A Zn atom (bonded to 4 O; to 5 O without the defect; 2.49 Å from the defect) at an O vacancy holding two H (charge 0; as two H on metals; the missing O was bonded to 2 In and 2 Zn; nearest metals In at 2.0 Å, Zn at 2.2 Å, In at 2.3 Å, Zn at 2.5 Å and Zn at 3.5 Å) in InGaZnO₄ (amorphous, low density, 5.53 g/cm³) was studied in r2SCAN (remark: such values missed their lab check; a learned potential made the glass; the sign means little, as η is near 1), where its ⁶⁷Zn C_Q equals 15.6 MHz and its electric-field-gradient (EFG) asymmetry η equals 0.95.

the second transition state in the aqueous cleavage of the Si-Si bond of Si(OH)3-SiH3 (a cluster model of silicon) by H2F3⁻ (3 further explicit waters, etchant at 1 mol/L, associative path; at this point: Si-Si breaks and 4 H transfers) was studied in ωB97M-V/SMD//B3LYP-D4, where its Si-Si Wiberg bond order (bond to the leaving group) equals 0.15, its IAO charge on the central Si atom equals 1.95 e and its IAO partial charge of the leaving silicon atom equals -0.30 e.